{"formula": "A15 Nb3Ga", "case": "r2SCAN structure", "xc": "HSE06 + Boltzmann transport with a constant relaxation time", "remark": "the same calculation in r2SCAN missed its lab check on Hall coefficients for a constant mean free path; the lattice has imaginary phonons at 295 K in one or more functionals; the mean Hall coefficient's sign depends on the scattering that is assumed", "ordinary weak-field Hall coefficient at 295 K (negative if electron-like) [×10⁻¹⁰ m³/C]": 0.767}